First-principles data

Compound & Space group & Case & Method & Remark & Result \\
\hline
Mg3ZnO4 & Pm-3m & -1.5% uniaxial strain along [111] & rigid-ion Morse (force field) & - & strain energy E$_{s}$ 1.784 meV per atom; uniaxial stress σ (positive in tension) -4.012 GPa \\
Ba$_{2}$PbF$_{6}$ & Immm & biaxially strained by +1.6% in the (010) plane & SevenNet-l3i5+D3(BJ) (machine-learned potential) & - & strain energy E$_{s}$ 2.983 meV per atom; average in-plane normal stress (+ tensile, − compressive) 1.532 GPa \\
BaAsF & Cmcm & +1% biaxial strain in the (001) plane & r2SCAN+SOC & - & strain energy E$_{s}$ 1.504 meV per atom; average in-plane normal stress (+ tensile, − compressive) 0.997 GPa \\
Zn$_{3}$S$_{2}$Te & P3m1 & biaxially strained by -1.5% in the (0001) plane & Stillinger-Weber (force field) & - & strain energy E$_{s}$ 7.139 meV per atom; average in-plane normal stress (+ tensile, − compressive) -3.386 GPa \\
SrH2PbO2BrCl & Cm & +3% uniaxial strain along [100], other dimensions held & MS0 & - & strain energy E$_{s}$ 1.676 meV per atom; uniaxial stress σ (positive in tension) 1.193 GPa \\
K$_{2}$GeCl$_{6}$ & I4/m & +3% [100]/[001] shear strain & r2SCAN & - & strain energy E$_{s}$ 0.521 meV per atom; shear stress σ$_{s}$ 0.230 GPa \\
L12 Au$_{3}$Cu & - & [111] axis strained by -4.5%, remaining dimensions unchanged & WC & - & strain energy E$_{s}$ 26.91 meV per atom; uniaxial stress σ (positive in tension) -13.08 GPa \\
LaAgSi & I41md & -1.2% biaxial strain in the (001) plane & PET-MAD-S 1.6 (machine-learned potential) & - & strain energy E$_{s}$ 2.848 meV per atom; average in-plane normal stress (+ tensile, − compressive) -1.611 GPa \\
ordered Ba$_{0.75}$Ca$_{0.25}$Te & Cmmm & biaxially strained by -1% in the (001) plane & mBEEF & - & strain energy E$_{s}$ 1.707 meV per atom; average in-plane normal stress (+ tensile, − compressive) -0.611 GPa \\
Pb$_{5}$S$_{2}$Se$_{2}$Te & R3m & [0001] axis strained by +2%, remaining dimensions unchanged & r2SCAN & - & strain energy E$_{s}$ 2.612 meV per atom; uniaxial stress σ (positive in tension) 1.426 GPa \\
YScN$_{2}$ & Pmmn & +1.5% (001) biaxial strain, out-of-plane dimension fixed & PBEsol & - & strain energy E$_{s}$ 7.629 meV per atom; average in-plane normal stress (+ tensile, − compressive) 6.529 GPa \\
zinc-blende HgSe & F-43m & -2% biaxial strain in the (111) plane & r2SCAN & - & strain energy E$_{s}$ 6.037 meV per atom; average in-plane normal stress (+ tensile, − compressive) -1.612 GPa \\
Ca$_{4}$La$_{4}$IrRu & I4/mmm & biaxially strained by -0.5% in the (001) plane & PET-OMat-S (machine-learned potential) & - & strain energy E$_{s}$ 0.527 meV per atom; average in-plane normal stress (+ tensile, − compressive) -0.447 GPa \\
zinc-blende AlAs & F$\bar{4}$3m & biaxially strained by -0.5% in the (111) plane & r2SCAN & - & strain energy E$_{s}$ 0.632 meV per atom; average in-plane normal stress (+ tensile, − compressive) -0.886 GPa \\
Pb$_{3}$Sn$_{2}$S$_{2}$Se$_{3}$ & R3m & biaxially strained by -1% in the (11$\bar{2}$0) plane & PBEsol & - & strain energy E$_{s}$ 1.792 meV per atom; average in-plane normal stress (+ tensile, − compressive) -1.098 GPa \\
CaPb2SnTe4 & P2/m & -1.2% uniaxial strain along [001] & PBEsol & - & strain energy E$_{s}$ 0.647 meV per atom; uniaxial stress σ (positive in tension) -0.528 GPa \\
Sr2OIBr & Ima2 & +0.75% biaxial strain in the (100) plane & r2SCAN+SOC & - & strain energy E$_{s}$ 0.421 meV per atom; average in-plane normal stress (+ tensile, − compressive) 0.289 GPa \\
Ag$_{2}$CdSnSTe$_{3}$ & Cm & [010] axis strained by -3%, remaining dimensions unchanged & r2SCAN+rVV10 & - & strain energy E$_{s}$ 6.146 meV per atom; uniaxial stress σ (positive in tension) -2.141 GPa \\
HfSnPt$_{2}$Se$_{8}$ & P2/m & [100] axis strained by +2.4%, remaining dimensions unchanged & MACE-MPA-0+D3(BJ) (machine-learned potential) & - & strain energy E$_{s}$ 4.413 meV per atom; uniaxial stress σ (positive in tension) 2.499 GPa \\
WC-type ZrTe & - & +0.75% uniaxial strain parallel to [11$\bar{2}$0] & CHGNet 0.3.0 (machine-learned potential) & doubtful: it relaxed to a cell whose proportions differ from the given one's by over 8% & strain energy E$_{s}$ 0.286 meV per atom; uniaxial stress σ (positive in tension) 0.449 GPa \\
3R graphite (C) & - & +1.12% [1$\bar{1}$00]/[11$\bar{2}$0] shear strain & GFN1-xTB (tight binding) & - & strain energy E$_{s}$ 1.393 meV per atom; shear stress σ$_{s}$ 4.666 GPa \\
Ca$_{3}$SeC$_{3}$ & Cmmm & +1.5% uniaxial strain parallel to [010] & PBEsol+D4 & - & strain energy E$_{s}$ 2.273 meV per atom; uniaxial stress σ (positive in tension) 2.376 GPa \\
2H-SnS$_{2}$ & - & +4.5% [11$\bar{2}$0]/[1$\bar{1}$00] shear strain & MACE-MPA-0+D3(BJ) (machine-learned potential) & - & strain energy E$_{s}$ 6.566 meV per atom; shear stress σ$_{s}$ 2.103 GPa \\
ZrRhBi & F$\bar{4}$3m & +2% (001) biaxial strain, out-of-plane dimension fixed & MACE-MPA-0+D3(BJ) (machine-learned potential) & - & strain energy E$_{s}$ 17.08 meV per atom; average in-plane normal stress (+ tensile, − compressive) 5.983 GPa \\
MgCdZn$_{2}$O$_{4}$ & Cmmm & +1.5% [010]/[001] shear strain & PBEsol & - & strain energy E$_{s}$ 0.167 meV per atom; shear stress σ$_{s}$ 0.368 GPa \\
Pb2SnSSe2 & P-3m1 & -2% biaxial strain in the (10-10) plane & HISS & - & strain energy E$_{s}$ 6.806 meV per atom; average in-plane normal stress (+ tensile, − compressive) -1.996 GPa \\
α-As$_{2}$Te$_{3}$ & - & biaxially strained by +2% in the (001) plane & rVV10 & - & strain energy E$_{s}$ 3.959 meV per atom; average in-plane normal stress (+ tensile, − compressive) 1.002 GPa \\
delafossite PdCoO2 & R-3m & +1.5% uniaxial strain along [1-100], other dimensions held & MACE-MPA-0 (machine-learned potential) & - & strain energy E$_{s}$ 1.240 meV per atom; uniaxial stress σ (positive in tension) 2.350 GPa \\
AgAlS$_{2}$ & P3m1 & +3% (0001) biaxial strain, out-of-plane dimension fixed & PET-MAD-S 1.6 (machine-learned potential) & - & strain energy E$_{s}$ 18.32 meV per atom; average in-plane normal stress (+ tensile, − compressive) 4.987 GPa \\
ZnSiN$_{2}$ & R$\bar{3}$m & +1.5% uniaxial strain parallel to [0001] & r2SCAN & - & strain energy E$_{s}$ 3.047 meV per atom; uniaxial stress σ (positive in tension) 7.508 GPa \\
3R-MoS$_{2}$ & - & +2.4% [1$\bar{1}$00]/[0001] shear strain & LDA & - & strain energy E$_{s}$ 0.753 meV per atom; shear stress σ$_{s}$ 0.609 GPa \\
rhombohedral Sb2Te3 & R-3m & +3.6% shear strain between [1-100] and [11-20] & vdW-DF2 & - & strain energy E$_{s}$ 3.192 meV per atom; shear stress σ$_{s}$ 0.748 GPa \\